DFT results

* KBaCoH6 (F-43m): PBEsol+DMFT maximum long-time d-shell magnetic moment in the paramagnetic phase 0.019 μ_B, maximum equal-time d-shell moment 1.169 μ_B
* tetragonal RhAl4Ge(110) surface (I41/amd), t_film = 4.2 Å: PBEsol+DMFT maximum long-time d-shell magnetic moment in the paramagnetic phase 0.023 μ_B, maximum equal-time d-shell moment 1.065 μ_B, effective mass enhancement 1.013
* tetragonal NdNi2P2(100) surface (I4/mmm), t_film = 3.9 Å: PBEsol+DMFT maximum long-time d-shell magnetic moment in the paramagnetic phase 0.052 μ_B, maximum equal-time d-shell moment 0.967 μ_B, effective mass enhancement 1.127
* C11b Ti2Pd: PBEsol+DMFT maximum long-time d-shell magnetic moment in the paramagnetic phase 0.109 μ_B, maximum equal-time d-shell moment 1.664 μ_B
* tetragonal Mo2CrWMn2Al2 (P-4m2): PBEsol+DMFT maximum long-time d-shell magnetic moment in the paramagnetic phase 1.626 μ_B, maximum equal-time d-shell moment 2.516 μ_B, effective mass enhancement 2.221
* trigonal Mo3VSe4Te4 (P3m1), neutral vacant Te site (site 3 of 4), 36 atoms/cell: PBEsol+DMFT maximum long-time d-shell magnetic moment in the paramagnetic phase 0.696 μ_B, maximum equal-time d-shell moment 1.946 μ_B
* tetragonal K2CuNiF6 (I4/mmm): PBEsol+DMFT maximum long-time d-shell magnetic moment in the paramagnetic phase 1.913 μ_B, maximum equal-time d-shell moment 1.934 μ_B
* Zr2Co2Sn, (100) film, about 11 Å thick (on the ordered crystal's own axes): PBEsol+DMFT maximum long-time d-shell magnetic moment in the paramagnetic phase 0.268 μ_B, maximum equal-time d-shell moment 1.448 μ_B, effective mass enhancement 1.260
* tetragonal NbMoO4(100) surface (I-4m2), t_film = 4.0 Å: PBEsol+DMFT maximum long-time d-shell magnetic moment in the paramagnetic phase 0.799 μ_B, maximum equal-time d-shell moment 1.722 μ_B, effective mass enhancement 1.780
* Cr5MnRh6 (Cmmm), (010) surface, 5.6 Å film: PBEsol+DMFT (remark: not the ground state) maximum long-time d-shell magnetic moment in the paramagnetic phase 4.200 μ_B, maximum equal-time d-shell moment 4.314 μ_B
* tetragonal TiTa2Ge2 (P4/mbm): PBEsol+DMFT maximum long-time d-shell magnetic moment in the paramagnetic phase 0.097 μ_B, maximum equal-time d-shell moment 1.601 μ_B, effective mass enhancement 1.083
* orthorhombic Ti5In3 (Cmmm), Ga replacing In (next to 4 In and 8 Ti), 1-in-12 replacement: PBEsol+DMFT maximum long-time d-shell magnetic moment in the paramagnetic phase 0.470 μ_B, maximum equal-time d-shell moment 1.711 μ_B
* Mn6Co5Pt (Immm): PBEsol+DMFT maximum long-time d-shell magnetic moment in the paramagnetic phase 3.435 μ_B, maximum equal-time d-shell moment 3.618 μ_B
* tetragonal Ti3IrO (I4/mcm), neutral vacant Ti site (14-fold site), 30 atoms/cell: PBEsol+DMFT maximum long-time d-shell magnetic moment in the paramagnetic phase 0.231 μ_B, maximum equal-time d-shell moment 1.592 μ_B
* monoclinic Sr2ScRuO6 (C2/m), neutral vacant Sr site, 30 atoms/cell: PBEsol+DMFT (remark: not the ground state) maximum long-time d-shell magnetic moment in the paramagnetic phase 2.017 μ_B, maximum equal-time d-shell moment 2.439 μ_B
* CsCl-type IrAl, Rh replacing Ir, 1-in-16 replacement: PBEsol+DMFT maximum long-time d-shell magnetic moment in the paramagnetic phase 0.079 μ_B, maximum equal-time d-shell moment 1.119 μ_B